{"compound": "SiO2 on (1-100)-oriented SiC (4H polytype)", "system": "O atom (bonded to 2 Si at 1.65 Å with an angle of 116°; bonded to the added Si; 1.6 Å into the amorphous SiO2 from the interface) at Si on C's site (charge 0; 0.2 Å into the amorphous SiO2 from the interface) in a stack", "method": "HSE06", "remark": "one small model of the interface", "ground-state intrinsic atomic orbital (IAO) charge on the oxygen atom [e]": -0.88}
{"compound": "amorphous InGaZnO4 capped with amorphous HfO2", "system": "O atom (bonded to 3 Hf at 2.10 to 2.13 Å; 4.4 Å from the defect's centre; 4.4 Å into the amorphous HfO2 from the interface) at interstitial O (charge -2; 5.8 Å into the amorphous HfO2 from the interface) in a stack", "method": "HSE06", "remark": "one small model of the interface; includes a wider rearrangement of the stack; atoms move off their sites", "ground-state intrinsic atomic orbital (IAO) charge on the oxygen atom [e]": -0.81}
{"compound": "HfO2/SiO2/(001) Si heterostructure", "system": "O atom (bonded to 2 Si at 1.60 to 1.63 Å with an angle of 136°; 4.9 Å from the defect's centre; 1.7 Å into the amorphous SiO2 from the SiO2/HfO2 interface nearest the channel's upper face) at an O vacancy (charge 0; 0.1 Å into the amorphous HfO2 from the SiO2/HfO2 interface nearest the channel's upper face) in a stack", "method": "HSE06", "remark": "one small model of the interface; includes a wider rearrangement of the stack; atoms move off their sites", "ground-state intrinsic atomic orbital (IAO) charge on the oxygen atom [e]": -0.92}
{"compound": "amorphous Al2O3 capped with amorphous ZrO2", "system": "O atom (bonded to 1 Al at 1.82 Å and 2 Zr at 2.09 to 2.11 Å; 0.2 Å from the defect's centre; at the interface) at an O vacancy (charge +1; spin moment 1 μB; 0.1 Å into the amorphous Al2O3 from the interface) in a stack", "method": "HSE06", "remark": "one small model of the interface; atoms move off their sites; the defect has rebonded away from its first site", "ground-state intrinsic atomic orbital (IAO) charge on the oxygen atom [e]": -0.83}
{"compound": "amorphous SiO2 capped with amorphous Hf0.5Zr0.5O2", "system": "O atom (bonded to 2 Zr at 2.05 to 2.15 Å and 1 Hf at 2.21 Å; 1.5 Å from the defect's centre; 3.2 Å into the amorphous Hf0.5Zr0.5O2 from the interface) at an O vacancy (charge +2; 2.7 Å into the amorphous Hf0.5Zr0.5O2 from the interface) in a stack", "method": "HSE06", "remark": "one small model of the interface; includes a wider rearrangement of the stack; atoms move off their sites", "ground-state intrinsic atomic orbital (IAO) charge on the oxygen atom [e]": -0.82}
{"compound": "m-HfO2(001) on a-SiO2", "system": "O atom (bonded to 1 Si at 1.67 Å and 2 Hf at 2.12 to 2.31 Å; 5.3 Å from the defect's centre; 0.5 Å into the monoclinic HfO2 from the interface) at an O vacancy (charge 0; 1.9 Å into the amorphous SiO2 from the interface) in a stack", "method": "HSE06", "remark": "one small model of the interface", "ground-state intrinsic atomic orbital (IAO) charge on the oxygen atom [e]": -0.86}
{"compound": "SiO2/Si(001) (model 3)", "system": "O atom (bonded to 2 Si at 1.62 to 1.64 Å with an angle of 144°; 4.1 Å from the defect's centre; 0.6 Å into the amorphous SiO2 from the interface) at a Si vacancy with added H (charge 0; spin moment 1 μB; 3.0 Å into the Si from the interface) in a stack", "method": "HSE06", "remark": "one small model of the interface; atoms move off their sites", "ground-state intrinsic atomic orbital (IAO) charge on the oxygen atom [e]": -0.90}
{"compound": "SiO2 on the polar faces of GaN", "system": "O atom (bonded to 4 Ga at 1.97 to 2.19 Å; 0.2 Å from the defect's centre; 1.4 Å into the GaN from the interface at the Ga face (0001) of GaN) at an N vacancy (charge 0; spin moment 1 μB; 1.3 Å into the GaN from the interface at the Ga face (0001) of GaN) in a stack", "method": "HSE06", "remark": "one small model of the interface; atoms move off their sites", "ground-state intrinsic atomic orbital (IAO) charge on the oxygen atom [e]": -0.71}